At the PBEsol+SOC level, SrCrSi4O10 (space group P4/ncc) shows a net magnetization of 0.25 μB per atom. According to PET-MAD-S 1.6 (machine-learned potential), HfTaNbWSi2 (space group Ama2) has an incompressibility of 180 GPa. According to MACE-MPA-0 (machine-learned potential), SrAg2Te2 (space group I4/mmm) has a shear modulus (VRH average) of 8.63 GPa, a polycrystalline Young's modulus (Hill) of 24.07 GPa, an energy relative to the P-3m1 phase of 58.24 meV per atom, a Poisson's ratio (Voigt–Reuss–Hill average) of 0.394, a polycrystalline longitudinal elastic wave velocity v_l of 2.760 km/s and a shear sound speed (polycrystalline) of 1.155 km/s. According to BEEF-vdW, NbAs2 (space group C2/m) (+2.4% (001) biaxial strain, out-of-plane dimension fixed) has a ΔE vs. the undeformed cell of 18.08 meV per atom and a mean in-plane stress σ_∥ (positive = tensile) of 6.340 GPa. At the GGA-PBEsol level, H4MnO2Cl2 (space group C2/m) (+3% [001] uniaxial strain, lateral dimensions fixed) (remark: not the ground state) shows a highest spin moment of any atom of 4.466 μ_B, a ΔE vs. the undeformed cell of 1.208 meV per atom and a uniaxial tensile stress (negative in compression) of 1.324 GPa. According to r2SCAN meta-GGA, CaMnF6 (space group R-3) has an incompressibility of 20 GPa. At the DFT-LDA level, La2Sc4P2S (space group Cm) shows a density of states within about 0.2 eV of the Fermi energy of 0.972 states/eV per atom. At the r2SCAN meta-GGA level, In4NPSb2 (space group R3m) shows a volume per atom of 27.5 Å^3/atom.